clean p(2×2)-reconstructed Ge(100) surface with asymmetric dimers, band of the torsion of CH3 bonded to N (4 modes per cell) at the reacting site after the step Hf(NEtMe)4 → Hf(NEtMe)3* + NEtMe*, 1.3 nm² per periodic cell | PBEsol (remark: not checked against measurements; another conformer than in r2SCAN+rVV10; the product may have lower forms; rough, from few k-points) | IR intensity per cell summed over both in-plane directions: 97 km/mol
alpha-Al2O3 [R-3c, no. 167], point defect Ru_i, charge +1, spin 1/2, about Ci symmetry, nucleus: Al with 6 O at 1.84 to 2.05 Å, 2.84 Å from the atom with the most spin, mean of 2 alike | HSE06 (remark: the isotropic part lacks core polarization) | a_iso(²⁷Al): -3.16 MHz | axial part b of the aluminum-27 hyperfine interaction (A∥ = A_iso + 2b): 0.70 MHz
monoclinic ZrO2(010) sandwiched between TiN(001) electrodes with an excess of 5.5 O atoms/nm², N atom (bonded to 1 B at 1.44 Å and 5 Ti at 2.12 to 2.43 Å; bonded to the added B; in the electrode's outer plane) at interstitial B (1.2 Å outside the electrode's outer plane) in a stack | PBEsol ΔSCF on r²SCAN geometries (remark: atoms' shifts narrowly missed their lab check; one small model of the interface; includes a wider rearrangement of the stack) | change in the same atom's N 1s binding energy on introducing the defect: 0.76 eV | N 1s chemical shift due to initial-state effects, relative to the same atom in the defect-free system: 0.26 eV | final-state term of ΔE_B(N 1s) relative to the same atom in the defect-free model: 0.50 eV
(0001)-oriented beta-Si3N4 with surface concentrations of 6.0 NH2/nm2 and 6.0 NH/nm2, reaction Ga-N-H* + BCl3 → Ga-N-BCl2* + HCl (next cycle's ligand exchange; following N-H* + GaMe3 → N-GaMe2* + CH4 and then N-GaMe2* + NH3 → N-GaMe(NH2)* + CH4 and then N-GaMe(NH2)* + NH3 → N-Ga(NH2)2* + CH4; the grafted Ga is bonded to one N and one NH2 of the surface), A_cell = 1.50 nm² | HSE06-D3(BJ)//r²SCAN+rVV10 (remark: not checked against measurements) | initial-state adsorption energy ΔE_ads (negative if energetically favourable): -2.33 eV | energy of reaction ΔE_r (reactants and products both separated): -0.75 eV | ΔE from infinitely separated reactants to infinitely separated products for the best of the sites tested: -0.96 eV | reaction energy from isolated reactants to adsorbed products (before desorption): -1.40 eV | ΔE for desorption of the volatile product: 0.65 eV
gaseous W(CO)5(SMe2), name: pentacarbonyl(dimethyl sulfide)tungsten | binary-encounter-Bethe (BEB) theory on G0W0 levels//ωB97X-D3(BJ) (remark: not checked against measurements) | total electron-impact ionization cross section at 50 eV: 29.5 Å² | total electron-impact ionization cross section at 70 eV: 31.7 Å² | total electron-impact ionization cross section at 100 eV: 31.3 Å² | total electron-impact ionization cross section at 200 eV: 25.5 Å² | total electron-impact ionization cross section at 500 eV: 15.3 Å² | total electron-impact ionization cross section at 1000 eV: 9.35 Å²
low-density amorphous InGaZnO4 (5.24 g/cm³), Zn atom (bonded to 4 O; 3.02 Å from the defect) at an O vacancy holding two H (charge 0; as two H on metals; the missing O was bonded to 1 In, 1 Ga and 1 Zn; nearest metals Ga at 1.7 Å, Zn at 2.0 Å, In at 2.6 Å, Zn at 3.0 Å and In at 3.6 Å) | HSE06 on r²SCAN geometries (remark: such values missed their lab check; a learned potential made the glass; includes a lasting rearrangement of the glass) | ⁶⁷Zn quadrupole coupling constant (C_Q): 27.3 MHz
tetragonal HfO2, point defect Li_Hf | r²SCAN | minimum Li–O interatomic distance in charge state +2: 2.01 angstrom | Li displacement from the ideal lattice site, charge state +2: 0.45 angstrom | minimum Li–O interatomic distance in charge state +1: 1.99 angstrom | Li displacement from the ideal lattice site, charge state +1: 0.48 angstrom | minimum Li–O interatomic distance in charge state -1: 1.98 angstrom | Li displacement from the ideal lattice site, charge state -1: 0.36 angstrom
α-cristobalite SiO2(101) with 4.9 single silanols per nm², band of the Si-O stretch of OH bonded to Si (mixed with the bend of OH bonded to Si; motion of the slab's own bonds; the lower in wavenumber of 2 such; one mode per cell) at the reacting site before the step O-MoOCl3* + H → O-MoOCl2* + HCl (earlier: MoOCl4 binds at O-H and loses Cl as HCl), 1.6 nm² cell | r²SCAN+rVV10 | mean internuclear distance r of the bonds taking part in the stretch: 1.633 angstrom | Cartesian interatomic force constant along the bond: 25.4 eV/Å²
wurtzite GaN, (Ga_i + P_N) complex, net magnetization 0 μB (q = +3), 1 μB (q = +2), metastable geometry for q = +2 | DD-r²SCAN + one-dimensional multiphonon theory with HSE06 coupling (remark: one charge is never the lowest (negative U); from an extrapolated curve; near or past the s-wave limit, so it only shows fast capture; depends on where the coupling is taken; such values missed their lab check badly, and real capture can be far faster) | electron capture cross section by direct multiphonon emission at room temperature for the defect in charge state +3: 7.3e-14 cm²
wurtzite AlN with Be on 4.17% of the cation sites and Ti on 4.17% of the cation sites, stress-free, one quasi-random Al44Be2Ti2N48 cell | HSE06 on r²SCAN+rVV10 geometries (remark: this method missed its lab check) | calculated energy band gap (counting any defect levels): 4.41 eV
a Ge dangling bond (backed by two Ge and one O) near the interface of SiO2 on Ge(001), 0.6 Å into the Ge from interface 1, total charge 0, reaction: Ge• + HF → Ge-F + H | RPBE (remark: one path at one site in one model; not checked against measurements) | E(separated products) − E(separated reactants): 1.48 eV
ZrHfO4 [Pc, no. 7], (Ti_Hf + F_O) complex, ordered phase of the alloy, minimum-energy defect configuration at each q | HSE06 (remark: the supercell may bias an open shell's anisotropy; its two charges lie on unlike sites or axes; not checked against measurements) | ε(+1/0) − E_VBM at ΔV/V = -1.5% (hydrostatic): 3.426 eV | ε(+1/0) − E_VBM at ΔV/V = +1.5% (hydrostatic): 3.328 eV | thermodynamic transition level ε(+1/0) relative to the valence band maximum under -2% biaxial strain in the (001) plane: 3.435 eV | thermodynamic transition level ε(+1/0) relative to the valence band maximum under +2% biaxial strain in the (001) plane: 3.351 eV | (+1/0) charge transition level above the VBM at -1% strain under uniaxial stress along [100]: 3.342 eV | (+1/0) charge transition level above the VBM at +1% strain under uniaxial stress along [100]: 3.405 eV
the reaction Rh(CH2CHCH2)(CO)2* → Rh(CO)2* + CH2CHCH2* on Si-terminated MnP-type RhSi(011) (axes b < a < c) precovered with 12.6 H per nm², 1.58 nm² cell | harmonic transition-state theory on rev-vdW-DF2 (remark: this method missed its lab check on clean surfaces' barriers; the surface itself rearranges; the layer rearranges into a higher form than its reference, and a lower one may exist; only an estimate, as no saddle converged; may be too fast, as any rise to the separated fragments isn't counted) | log10(reaction probability per collision from the gas) at 300 °C, site blocking by the layer ignored: 0.0
a single W adatom on Cu(110) under 1.5% of biaxial tension | PBEsol (remark: not checked against measurements; the adatom is metastable, as it's lower once it enters or rearranges the surface; functionals disagree on its spin) | surface migration energy by the hopping mechanism, second easiest direction: 2.136 eV | E_a for exchange with a surface atom: 0.120 eV
δ-ZnCl2(100), ligand transfer Cl* + Hacac → acac* + HCl, which hands acac to a top Zn atom (originally bonded to 4 Cl), 1.82 nm² cell | transition-state theory on r²SCAN+rVV10 (remark: this method missed its lab check on barriers; a lower path may exist; the products lie above the transition state) | log10 of the unimolecular rate constant in s⁻¹ at 150 °C, adsorbed state to transition state: -2.6 | log10 of the unimolecular rate constant in s⁻¹ at 250 °C, adsorbed state to transition state: 0.4 | log10 of the unimolecular rate constant in s⁻¹ at 350 °C, adsorbed state to transition state: 2.5
Ir [Fm-3m, no. 225], random substitution of iridium by tin, c = 2.9/100 per lattice site | PBEsol | density of states at the Fermi level: 0.88 states/(eV atom)
zinc blende Zn0.67Mg0.33O with S on 8.33% of the anion sites, stress-free, one quasi-random Zn32Mg16O44S4 cell | r²SCAN+rVV10 (remark: not checked against measurements) | energy relative to the wurtzite phase: 25.9 meV per formula unit
initially bare CoSi2(111), ending in a Si-Co-Si trilayer, after adsorbing 8.2 Cl per nm², 1.10 nm² cell | RPBE//r²SCAN+rVV10 | surface work function: 5.65 eV | change in work function from the unmodified surface: 0.60 eV
2H-AlN, (Zr_Al + B_Al) complex, charge -1, spin 1, about Cs symmetry, nucleus: N with 4 Al at 1.87 to 1.91 Å, 3.74 Å from the atom with the most spin, mean of 2 alike | DD-PBE0 on HSE06 geometries (remark: sensitive to the k-mesh) | isotropic ¹⁴N hfcc: 10.5 MHz | axial part b of the ¹⁴N hyperfine interaction (A∥ = a_iso + 2b): 0.74 MHz | quadrupolar coupling constant C_Q for nitrogen-14: 0.29 MHz | site spin magnetisation (Voronoi-cell integration): 0.045 electrons
O vacancy with added H near the interface of monoclinic HfO2(001) on amorphous SiO2, located in the monoclinic-phase HfO2, 0.7 Å off interface #1 | TASK (remark: one site in one model; includes a wider rearrangement of the stack; its rebonding leaves an atom further out short of a bond; the same calculation in HSE06 missed its lab check) | trap energy above the monoclinic HfO2 valence band, +1/-1 transition: 4.43 eV
the reaction Rh(CH2CHCH2)3* → Rh(CH2CHCH2)2(CH2CHCH)* + H* on Rh(211) precovered with 7.3 CO per nm², 1.78 nm² cell | harmonic transition-state theory on RPBE//rev-vdW-DF2 (remark: the barrier may be too high, as the path starts above the reactants' lowest state; any barrier to entering the layer is left out; may be too fast, as any rise to the separated fragments isn't counted) | log10(reaction probability per collision from the gas) at 300 °C, site blocking by the layer ignored: -31.9
4H-SiC, point defect Rh_i, 4H polytype, charge +2, spin 1/2, about Cs symmetry, nucleus: Si with 4 C at 1.87 to 1.89 Å, 3.74 Å from the atom with the most spin | PBEsol on HSE06 geometries | site spin magnetisation (Voronoi-cell integration): 0.018 electrons
O-precovered Ru(0001) (0.25 ML, hcp sites, 2×2), Cl atom (bonded to W; one of 2 alike) of intact adsorbed WCl5, surface concentration Γ = 0.99 nm⁻² | r²SCAN ΔSCF on r²SCAN+rVV10 geometries (remark: its lab check passed, but had no case like this) | Cl 2p3/2 core-level binding energy (CLBE, Fermi-level reference, aligned to one measured peak): 197.35 eV
reaction Ni(acac)2(g) + 5 Al(CH3)3(g) + 2 H2(g) → NiAl3(s) + 2 AlH2(acac)(g) + 15 CH3(g), acac: acetylacetonate | CCSD(T) with measured sublimation enthalpies and rev-vdW-DF2's formation energy of the solid | reaction enthalpy at 298 K: 21.02 eV